Simulation summary

AP-stacked bilayer PtSe2 along the sliding path from AbC AcB to AbC BaC, in-plane lattice strained +2% along both axes, site letters run upward, cations lowercase and anions uppercase | DFT (LDA) (remark: not checked against measurements) | lattice constant (fixed at the lone layer's with this strain): 3.752 Å | change in the electrostatic potential step (vacuum above minus below): -209.7 mV | switchable 2D polarization (half the magnitude of the change in the vertical dipole per area): 0.929 pC/m | sliding barrier: 38.66 meV per unit cell | sliding barrier per area: 3.171 meV/Å² | peak interlayer shear stress: 740 MPa
stack of MoS2, MoS2 and WS2 (bottom to top) in AbA CaC BcB stacking, bottom-up stacking notation, uppercase anions, strained into a commensurate 1×1 cell | r2SCAN+rVV10 (remark: not checked against measurements) | lattice constant: 3.172 Å | biaxial strain of the MoS2 layer: 0.02 % | biaxial strain of the WS2 layer: -0.04 % | interlayer binding energy (per interface): 21.99 meV/Å² | electrostatic potential step (vacuum above minus below): 141.4 mV | out-of-plane 2D polarization (positive upward): 1.252 pC/m
stack of two identically oriented MoS2 monolayers gliding from the AbA BcB to the AbA CaC arrangement, compressed along the stacking direction at 2 GPa, stacking written bottom first, anions in caps | optB86b-vdW (remark: not checked against measurements) | lattice constant (fixed at the lone layer's): 3.161 Å | change in the electrostatic potential step (vacuum above minus below): 175.6 mV | switchable 2D polarization (half the magnitude of the change in the vertical dipole per area): 0.777 pC/m | 2D elastic constant C11 of one layer: 138.8 N/m | 2D elastic constant C12 of one layer: 32.5 N/m
an α-In2Se3-type monolayer of Ga2Se3, at +1% biaxial strain, relaxed from a polar start, fourfold metal below and sixfold above | DFT (PBEsol) (remark: not checked against measurements) | lattice constant: 3.809 Å | thickness between its outer atomic planes: 6.26 Å | height of the middle anion above the metals' mean: 0.383 Å | out-of-plane 2D polarization (positive upward): -10.22 pC/m | electrostatic potential step (vacuum above minus below): -1.154 V | mean in-plane 2D stress (positive if tensile): 1.19 N/m
AP-stacked bilayer PtS2 along the sliding path from AbC AcB to AbC BaC, compressed along the stacking direction at 2 GPa, stacking written bottom first, anions in caps | r2SCAN+rVV10 (remark: not checked against measurements) | lattice constant (fixed at the lone layer's): 3.527 Å | change in the electrostatic potential step (vacuum above minus below): -269.5 mV | switchable 2D polarization (half the magnitude of the change in the vertical dipole per area): 1.193 pC/m | sliding barrier: 39.42 meV per unit cell | sliding barrier per area: 3.658 meV/Å² | peak interlayer shear stress: 903 MPa
2D In2Se3 (monolayer, structure type α-In2Se3), +4% equibiaxial strain, relaxation seeded with a polar structure, top/bottom metal coordination 6/4 | r2SCAN+rVV10 (remark: not checked against measurements) | lattice constant: 4.192 Å | thickness between its outer atomic planes: 6.55 Å | height of the middle anion above the metals' mean: 0.441 Å | out-of-plane 2D polarization (positive upward): -11.28 pC/m | electrostatic potential step (vacuum above minus below): -1.274 V | mean in-plane 2D stress (positive if tensile): 3.57 N/m
a parallel bilayer of SnS2 on H-MoTe2 sliding from AbA BcA to AbA CaB stacking, sites lettered from the bottom, anions in capitals, strained to a common lattice | DFT (LDA) (remark: not checked against measurements) | lattice constant: 3.534 Å
a 5-layer stack of BN in Ab Bc Cb Ba Ab stacking, sites lettered from the bottom, anions in capitals | rev-vdW-DF2 (remark: not checked against measurements) | lattice constant (fixed at the lone layer's): 2.509 Å | interlayer binding energy (per interface): 21.22 meV/Å² | electrostatic potential step (vacuum above minus below): 281.3 mV | out-of-plane 2D polarization (positive upward): 2.491 pC/m
a 3-layer stack of InSe in AbbA BccB AbbA stacking, sites lettered from the bottom, anions in capitals | optB86b-vdW (remark: not checked against measurements) | lattice constant (fixed at the lone layer's): 4.022 Å | interlayer binding energy (per interface): 18.85 meV/Å² | electrostatic potential step (vacuum above minus below): 0.0 mV | out-of-plane 2D polarization (positive upward): 0.000 pC/m
3-layer WS2 with AbA CaC AbA stacking, stacking order: bottom → top, anions: uppercase | r2SCAN+rVV10 | lattice constant (fixed at the lone layer's): 3.173 Å | electrostatic potential step (vacuum above minus below): 0.0 mV | out-of-plane 2D polarization (positive upward): 0.000 pC/m
AP-stacked bilayer ZrSe2 along the sliding path from AbC AcB to AbC BaC, compressed along the stacking direction at 4 GPa, stacking written bottom first, anions in caps | DFT (LDA) (remark: not checked against measurements) | lattice constant (fixed at the lone layer's): 3.709 Å | change in the electrostatic potential step (vacuum above minus below): -265.1 mV | switchable 2D polarization (half the magnitude of the change in the vertical dipole per area): 1.173 pC/m | sliding barrier: 34.10 meV per unit cell | sliding barrier per area: 2.862 meV/Å² | peak interlayer shear stress: 670 MPa
4-layer stack of H-MoTe2 in AbA BcB CbC BaB stacking, stacking order: bottom → top, anions: uppercase | optB86b-vdW (remark: not checked against measurements) | lattice constant (fixed at the lone layer's): 3.518 Å | interlayer binding energy (per interface): 25.30 meV/Å² | electrostatic potential step (vacuum above minus below): -113.0 mV | out-of-plane 2D polarization (positive upward): -1.001 pC/m
a 3-layer stack of MoSe2 in AbA CaC AbA stacking, sites lettered from the bottom, anions in capitals | optB86b-vdW (remark: not checked against measurements) | lattice constant (fixed at the lone layer's): 3.291 Å | interlayer binding energy (per interface): 24.94 meV/Å² | electrostatic potential step (vacuum above minus below): 0.0 mV | out-of-plane 2D polarization (positive upward): 0.000 pC/m
5-layer stack of WSe2 in AbA BcB CaC BcB CaC stacking, stacking order: bottom → top, anions: uppercase | DFT (LDA) (remark: not checked against measurements) | lattice constant (fixed at the lone layer's): 3.252 Å | electrostatic potential step (vacuum above minus below): -133.4 mV | out-of-plane 2D polarization (positive upward): -1.181 pC/m
antiparallel bilayer of PtSe2 on GaSe sliding from AbbA BaC to AbbA CbA stacking, bottom-up stacking notation, uppercase anions, strained into a commensurate 1×1 cell | optB86b-vdW (remark: not checked against measurements) | lattice constant: 3.741 Å | change in the electrostatic potential step (vacuum above minus below): -91.6 mV | switchable 2D polarization (half the magnitude of the change in the vertical dipole per area): 0.405 pC/m
4-layer stack of GaSe in AbbA BccB AbbA BccB stacking, stacking order: bottom → top, anions: uppercase | DFT (LDA) (remark: not checked against measurements) | lattice constant (fixed at the lone layer's): 3.706 Å | electrostatic potential step (vacuum above minus below): -30.6 mV | out-of-plane 2D polarization (positive upward): -0.271 pC/m